Simulation summary

PBE+D3 predicts that a neutral Si vacancy (V_Si) in stishovite (silica) (P42/mnm, No. 136) (48-atom simulation cell) (remark: doubtful: the moment doesn't fit the electron count, so bands are partly filled on this k-mesh) has a net spin moment of the cell of 3.323 μB and a largest spin moment on one atom of 0.458 μB.
PBE+D3(BJ) predicts that ZrSnSe4 (P2/m, No. 10) has a volume of 25.2 Å³/atom.